Within HSE06 on r2SCAN geometries, an In atom (neighbours O at 1.98, 2.06, 2.11 and 2.20 Å; nearest metal Ga at 3.34 Å; 4.55 Å from the defect) at an O vacancy (charge +1; the missing O was bonded to 2 Ga and 2 Zn; nearest metals Ga at 1.7 Å, Ga at 1.9 Å, Zn at 2.5 Å, Zn at 3.3 Å and Zn at 3.7 Å) in low-density a-InGaZnO₄ model with ρ = 5.24 g·cm⁻³ (remark: a learned potential made the glass; this form is never the stable one in HSE06) is found to have a net s spin on the atom (in its PAW sphere) of 0.003 electrons, a net p spin on the atom (in its PAW sphere) of 0.002 electrons and a net d spin on the atom (in its PAW sphere) of 0.000 electrons.

The reaction Ga(C2H5)2* → GaH(C2H5)* + C2H4(g) (β-hydride elimination; the group's β H atom goes to the Ga atom that bore the alkyl) at the two atoms of one dimer (Si-Ga(C2H5)2 and Si-H) on otherwise hydrogen-terminated Si(001)-2×1 surface (lateral cell size 2.36 nm²) was studied in r2SCAN+rVV10 (remark: its k-points omit Γ, so the gap may be too wide), where its computed gap of the thin slab with its surface states (before the step) equals 1.97 eV and its computed gap of the thin slab with its surface states (after the step, with any gaseous product gone) equals 1.97 eV.

Within ωB97M-V//ωB97X-D3(BJ), gaseous Mn(CO)2 (name: dicarbonylmanganese) (remark: a ground state's spin is unsure; spin-contaminated) is found to have a C 2p share of the extra electron's orbital in the relaxed anion of 64 %, a O 2p share of the extra electron's orbital in the relaxed anion of 22 %, a share of the extra electron's orbital in the relaxed anion that lies outside the free atoms' occupied shells of 14 % and a root-mean-square radius of the extra electron's orbital in the relaxed anion of 2.5 Å.

Within ωB97M-V without VV10//ωB97X-D3(BJ), gaseous SiHBr2I (name: dibromoiodosilane) is found to have a dipole moment of 0.60 D.

Within r2SCAN ΔSCF on r2SCAN+rVV10 geometries, a C atom (in C4H11NSi; bonded to 3 H and N; C-N 1.50 Å) of reacted SiMe3(NMe2) (split into C4H11NSi (on N and Si), H (on N) and CH3 (on Si)) on bare β-Si3N4(0001) (coverage 0.67 per nm²) (remark: its lab check passed, but had no case like this; the surface is metastable, as it has a lower form; other products may be lower) is found to have a core-level C 1s binding energy (from the vacuum level of the adsorbate-free surface, calibrated to one measured line) of 292.58 eV.

An O atom (bonded to 1 In and 3 Zn; 3.04 Å from the defect) at an O vacancy holding one H (charge +1; as H on metal; the missing O was bonded to 1 In, 1 Ga and 2 Zn; nearest metals Ga at 1.7 Å, In at 2.2 Å, Zn at 2.9 Å, Zn at 3.0 Å and Zn at 3.0 Å) in amorphous In-Ga-Zn oxide (In:Ga:Zn = 3:1:2) was studied in HSE06 on r2SCAN geometries (remark: such values missed their lab check; a learned potential made the glass; includes a lasting rearrangement of the glass), where its quadrupole coupling C_Q of ¹⁷O equals 4.55 MHz.

an unsupported (2̄01) thin film of β-phase (C2/m) Ga₂O₃ with a thickness of 6 cation layers (orientation referred to a 12.2 Å × 3.0 Å × 5.8 Å cell, 2×1 periodic cell, after adsorption of 2 HCl per 45 Å² on each face) was studied in one-shot HSE06 on r2SCAN+rVV10 orbitals and geometries (remark: not checked against measurements), where its surface energy (mean of both faces, relative to the crystal and free HCl at 0 K) equals -0.32 J/m², its energy relative to the bulk β (C2/m) phase and free HCl at 0 K equals -74.3 meV per cation and its energy change from the bare film (per HCl taken up, negative if favorable) equals -1.770 eV.

Within r2SCAN ΔSCF, a vacant As site in B3 AlAs (charge +3, atom: Al with 3 As at 2.39 Å, 3.1 Å from the defect) (remark: such values missed their lab check, which had only other elements) is found to have a core-level Al 2p binding-energy shift (relative to the perfect crystal) of 1.43 eV, an initial-state part of the Al 2p shift (relative to the perfect crystal) of 1.46 eV and a final-state (screening) part of the Al 2p shift (relative to the perfect crystal) of -0.03 eV.

Within hybrid DFT (HSE06), an O vacancy holding one H in amorphous In-Zn oxide (In:Zn = 1:1) (mean over 3 sites with 1 In + 2 Zn around the site) (remark: a learned potential made the glass; not checked against measurements; leaves out levels buried in the valence band; some of its traps are shallow in r2SCAN, and may ionise in a larger cell) is found to have a filled Kohn-Sham defect level relative to the conduction band minimum (charge -1) of -0.26 eV.

SiGe:In (F-43m, [In] = 1.5×10²¹ cm⁻³, 6.25% of the Ge sublattice) (ordered alloy, neutral dopants in a periodic supercell, undoped r2SCAN lattice parameters, without SOC) was studied in TASK on r2SCAN geometries (remark: not checked against measurements), where its band velocity relative to the undoped band's (corrected for the array's band folding, at the Fermi surface) equals 0.98, its spectral weight kept by the unfolded band (at the Fermi surface) equals 71 %, its share of the band on In (at the Fermi surface) equals 11 % and its share of the band on the replaced atom before doping (at the Fermi surface) equals 3.8 %.

Within ωB97M-V//ωB97X-D3(BJ), the gas-phase dissociative electron attachment e⁻ + OsMe4 → OsMe3 + CH3⁻ (remark: not checked against measurements) is found to have a thermochemical threshold energy at 0 K of 2.86 eV.

the Σ85 (760)[001] symmetric tilt grain boundary in fcc Cu was studied in r2SCAN + Landauer transport (remark: this method missed its lab check; a lower structure may exist; may depend on the cell's size), where its specific resistance equals 0.0456 fΩ m², its mean electron reflection probability equals 5.07 % and its Landauer conductance per area equals 1.113 ×10¹⁵ S/m².